First-principles data

HSE06 predicts that Zr substituting for Nb in Ti3Nb2Ru5 [P-1] (1 in 6) has a density of states within about 0.4 eV of the Fermi level of 0.365 states/eV per atom.

PBEsol gives a H<sub>i</sub>[0] center in strontium aluminum tin oxide (Sr<sub>3</sub>Al<sub>2</sub>SnO<sub>9</sub>) [P-3m1, no. 164] (45 atoms per supercell) a density of states within about 0.4 eV of the Fermi level of 0.517 states/eV per atom.

LDA predicts that a N<sub>O</sub> center (site 1 of 3) in V<sub>2</sub>Sr<sub>3</sub>O<sub>5</sub>H<sub>2</sub> [Immm, no. 71] (N doping level: 20%) (remark: not the ground state) has a density of states within about 0.4 eV of the Fermi level of 0.298 states/eV per atom, a spin polarisation near the Fermi level of 28.17 %, a net spin moment of the cell of 2.494 μB and a largest spin moment on one atom of 1.139 μB.

r²SCAN+SOC gives Ca2Au2PSb [P3m1] (remark: doubtful) a density of states within about 0.4 eV of the Fermi level of 0.226 states/eV per atom.

r2SCAN gives scandium manganese carbide (ScMn<sub>2</sub>C<sub>2</sub>) [Fddd, no. 70] a density of states within about 0.4 eV of the Fermi level of 0.656 states/eV per atom.

HSE06 predicts that a Pt<sub>Cu</sub> center (9-fold site) in Sc<sub>3</sub>Cu<sub>4</sub>Sn<sub>2</sub> intermetallic [P31m, no. 157] (1 in every 12 substituted) has a density of states within about 0.4 eV of the Fermi level of 0.436 states/eV per atom.

r2SCAN predicts that a Ta<sub>Ti</sub> center (15-fold site) in titanium platinum silicide (Ti<sub>3</sub>Pt<sub>2</sub>Si<sub>3</sub>) [Cmcm, no. 63] (1 in every 18 substituted) has a density of states within about 0.4 eV of the Fermi level of 0.533 states/eV per atom.

LDA predicts that L12 Fe3Al [Pm-3m] has a density of states within about 0.4 eV of the Fermi level of 0.988 states/eV per atom, a spin polarisation near the Fermi level of -19.55 % and a largest spin moment on one atom of 2.000 μB. In the lab, Fe3Al (D03, Fm-3m) shows an ordered moment of 1.46 μB (for Fe, Fe1 site).

r2SCAN predicts that Ir substituting for Ni in L12 Ni3Sn [Pm-3m] (4.17% Ir) has a density of states within about 0.4 eV of the Fermi level of 0.803 states/eV per atom.

r2SCAN gives a Ru<sub>Ga</sub>[0] center in RuPtGa<sub>2</sub> intermetallic [P4/mmm, no. 123] (32 atoms per supercell) (remark: doubtful: the average over energy may be far from the value at the Fermi level itself, and can even change the other way) a density of states within about 0.4 eV of the Fermi level of 0.403 states/eV per atom.

HSE12s gives Al2PAs [R-3m] a density of states within about 0.4 eV of the Fermi level of 0.253 states/eV per atom.

HSE12s gives calcium diantimonide [Fddd, no. 70] (remark: doubtful) a density of states within about 0.4 eV of the Fermi level of 0.239 states/eV per atom.